compound; symmetry; case; theory; remark; substitution energy E_sub [eV]
Se; Pm-3m; P at a substitutional site, 1 out of 32; r2SCAN; doubtful; 0.47
CuCa2O3; Immm; substitutional Te on the Cu site, 1 out of 5; LDA; doubtful: it includes the strain energy of another functional's geometry; 1.32
ilmenite SnZnO3; -; substitutional Nb on the Zn site, 1 out of 8; SevenNet-0+D3(BJ) (machine-learned potential); -; -0.78
SnRhZr6; Pm-3; substitutional Au on the Rh site, 1 out of 4; HSE06; doubtful: it includes the strain energy of another functional's geometry; -0.22
AuNiNb6; Pm-3; substitutional Pt on the Ni site, 1 out of 4; HSE06; -; -2.07
La2CaSi2; P4/mbm; substitutional Ge on the Si site, 1 out of 12; r2SCAN; -; -0.35
Zr3PdCu2Al3; P-62m; Au substituting for Cu, 1 in 12; r2SCAN; -; -0.71
Cu3Pt2Mo3; P-4m2; substitutional Ga on the Pt site (next to 8 Cu and 4 Mo), 1 out of 8; PBEsol; -; 0.62
Fe3Si; Fm-3m; substitutional Pt on the Si site, 1 out of 8; r²SCAN+rVV10; doubtful: it includes the strain energy of another functional's geometry; 0.76
Zn2Hg2SeTe3; R3m; substitutional Cl on the Se site, 1 out of 4; HSE06; -; 0.46
MnCuYTe3; Cmcm; substitutional Ga on the Mn site, 1 out of 6; r²SCAN+rVV10; -; 0.61
Be2Cl3I; Cm; substitutional Cu on the Be site, 1 out of 12; rVV10; -; 2.74
zincblende CdS; -; substitutional Ca on the Cd site, 1 out of 16; r²SCAN-L; doubtful: it includes the strain energy of another functional's geometry; -2.47
Ru2SrBGe2; P4/mmm; substitutional Ba on the Sr site, 1 out of 4; optB88-vdW; doubtful: it includes the strain energy of another functional's geometry; 0.31
Ga3NPAs; Cm; substitutional Sb on the As site (site 1 of 2), 1 out of 6; r2SCAN; -; 1.16
AgC2N2H4S; P-1; substitutional P on the N site (2-fold site), 1 out of 12; PBEsol; doubtful: the cell isn't fully relaxed; 1.45
Mo10Si5P; I422; substitutional Sb on the Si site (next to 8 Mo and 2 P), 1 out of 15; optPBE-vdW; doubtful: it includes the strain energy of another functional's geometry; 3.24
quartz (SiO2); P3_221; substitutional Sn on the Si site, 1 out of 9; PBEsol; -; 4.79
Al5P4Sb; Cm; substitutional Zn on the Al site (site 5 of 5), 1 out of 25; HSE06; doubtful: it includes the strain energy of another functional's geometry; 0.87
Al4Cu3Pt2; P2/m; substitutional Co on the Cu site (next to 5 Al, 2 Cu and 3 Pt), 1 out of 12; PBEsol; -; -0.25
RhZrMg; P4/nmm; substitutional Ag on the Mg site, 1 out of 18; TM; doubtful: it includes the strain energy of another functional's geometry; 0.48
Al5NiPd4; P4/mmm; substitutional In on the Al site (site 1 of 3), 1 out of 20; r²SCAN+rVV10; doubtful: it includes the strain energy of another functional's geometry; 0.95
Y8Ge3TeSe4; R-3m; S substituting for Se (site 1 of 2), 1 in 8; LDA; doubtful: it includes the strain energy of another functional's geometry; -0.72
AlZn2AgS4; I-42m; substitutional Cd on the Zn site, 1 out of 8; r2SCAN; -; 0.35